Within r²SCAN+DMFT at 600 K with a fixed double counting, paramagnetic, from the conductivity under 0.5 eV, Co3Mn5 (Cmmm) is found to have a DMFT plasma frequency from the optical conductivity below 0.5 eV of 4.58 eV.

Within r²SCAN+DMFT at 600 K with no U on the anions, paramagnetic, from the conductivity under 0.5 eV, Ni3Na2O5 (P-1) (remark: as a metal, which may be false) is found to have a DMFT plasma frequency from the optical conductivity below 0.5 eV of 0.97 eV.

Within r²SCAN+DMFT at 600 K with a fixed double counting, paramagnetic, from the conductivity under 0.5 eV, Fe2DyB2 (I4/mmm) is found to have a DMFT plasma frequency from the optical conductivity below 0.5 eV of 4.05 eV.

Co4TmB (P6/mmm) was studied in r²SCAN+DMFT at 600 K with a fixed double counting, paramagnetic, from the conductivity under 0.5 eV, where its DMFT plasma frequency from the optical conductivity below 0.5 eV equals 4.39 eV.

Within r²SCAN+DMFT at 600 K with no U on the anions, paramagnetic, from the conductivity under 0.5 eV, ReBiO4 (Cmcm) is found to have a DMFT plasma frequency from the optical conductivity below 0.5 eV of 3.47 eV.

Co3MnGe2 (P-3m1) (double counting: fixed, bands: r2scan, kelvin: 600, wavelength: 5000) was studied in r²SCAN+DMFT at 600 K with a fixed double counting, paramagnetic, from the conductivity under 0.5 eV, where its DMFT plasma frequency from the optical conductivity below 0.5 eV equals 3.49 eV.

Within r²SCAN+DMFT at 600 K with a fixed double counting, paramagnetic, from the conductivity under 0.5 eV, Fe3Zr2Si (P63/mmc) is found to have a DMFT plasma frequency from the optical conductivity below 0.5 eV of 4.15 eV.

GaFe15Ge4 (P4/mmm) was studied in r²SCAN+DMFT at 600 K with a fixed double counting, paramagnetic, from the conductivity under 0.5 eV, where its DMFT plasma frequency from the optical conductivity below 0.5 eV equals 4.34 eV.

Mn2Ir (Cmcm) was studied in r²SCAN+DMFT at 600 K with a fixed double counting, paramagnetic, from the conductivity under 0.5 eV, where its DMFT plasma frequency from the optical conductivity below 0.5 eV equals 4.74 eV.

Within r²SCAN+DMFT at 600 K with a fixed double counting, paramagnetic, from the conductivity under 0.5 eV, Hf3Fe8Ga (R3m) is found to have a DMFT plasma frequency from the optical conductivity below 0.5 eV of 4.27 eV.

Within r²SCAN+DMFT at 600 K with no U on the anions and a fixed double counting, paramagnetic, from the conductivity under 0.5 eV, V3Mn2O8 (C2/m) (double counting: fixed, bands: r2scan, kelvin: 600, wavelength: 633) (remark: as a metal, which may be false) is found to have a DMFT plasma frequency from the optical conductivity below 0.5 eV of 1.49 eV.

Within r²SCAN+DMFT at 600 K with a fixed double counting, paramagnetic, from the conductivity under 0.5 eV, Mg2Fe3Al (R-3m) is found to have a DMFT plasma frequency from the optical conductivity below 0.5 eV of 3.95 eV.

MnCo2Al4 (R-3m) (u: 0.1, j: 0.0, double counting: fixed, kelvin: 600, wavelength: 365) was studied in r²SCAN+DMFT at 600 K with U = 0.1 eV, J = 0 eV and a fixed double counting, paramagnetic, from the conductivity under 0.5 eV, where its DMFT plasma frequency from the optical conductivity below 0.5 eV equals 4.43 eV.

NiCo3 (Pm-3m) (double counting: fixed, bands: r2scan, kelvin: 600, wavelength: 5000) was studied in r²SCAN+DMFT at 600 K with a fixed double counting, paramagnetic, from the conductivity under 0.5 eV, where its DMFT plasma frequency from the optical conductivity below 0.5 eV equals 6.58 eV.

Within r²SCAN+DMFT at 600 K with a fixed double counting, paramagnetic, from the conductivity under 0.5 eV, MnTmGe (Pnma) is found to have a DMFT plasma frequency from the optical conductivity below 0.5 eV of 2.95 eV.

Within r²SCAN+DMFT at 600 K with no U on the anions, paramagnetic, from the conductivity under 0.5 eV, Ti5N4 (I4/m) (double counting: following, bands: r2scan, kelvin: 600, wavelength: 5000) is found to have a DMFT plasma frequency from the optical conductivity below 0.5 eV of 4.46 eV.

Within r²SCAN+DMFT at 600 K with a fixed double counting, paramagnetic, from the conductivity under 0.5 eV, Ni7Fe5 (C2/m) is found to have a DMFT plasma frequency from the optical conductivity below 0.5 eV of 5.21 eV.

Within r²SCAN+DMFT at 600 K with a fixed double counting, paramagnetic, from the conductivity under 0.5 eV, FeMn3 (Pmmm) is found to have a DMFT plasma frequency from the optical conductivity below 0.5 eV of 4.67 eV.

TaTiN (P4/nmm) (double counting: following, bands: r2scan, kelvin: 600, wavelength: 5000) was studied in r²SCAN+DMFT at 600 K with no U on the anions, paramagnetic, from the conductivity under 0.5 eV, where its DMFT plasma frequency from the optical conductivity below 0.5 eV equals 4.49 eV.

Within r²SCAN+DMFT at 600 K with no U on the anions, paramagnetic, from the conductivity under 0.5 eV, InWO4 (P2/c) (double counting: following, bands: r2scan, kelvin: 600, wavelength: 633) is found to have a DMFT plasma frequency from the optical conductivity below 0.5 eV of 2.56 eV.

AlFe7 (Im-3m) was studied in r²SCAN+DMFT at 600 K with a fixed double counting, paramagnetic, from the conductivity under 0.5 eV, where its DMFT plasma frequency from the optical conductivity below 0.5 eV equals 4.71 eV.

Within r²SCAN+DMFT at 600 K with a fixed double counting, paramagnetic, from the conductivity under 0.5 eV, Co21Nb2B6 (Fm-3m) is found to have a DMFT plasma frequency from the optical conductivity below 0.5 eV of 4.66 eV.

Tb2Fe5Co12 (R-3m) was studied in r²SCAN+DMFT at 600 K with a fixed double counting, paramagnetic, from the conductivity under 0.5 eV, where its DMFT plasma frequency from the optical conductivity below 0.5 eV equals 5.02 eV.

Within r²SCAN+DMFT at 600 K with no U on the anions and a fixed double counting, paramagnetic, from the conductivity under 0.5 eV, TiFeAs (P-62m) is found to have a DMFT plasma frequency from the optical conductivity below 0.5 eV of 3.08 eV.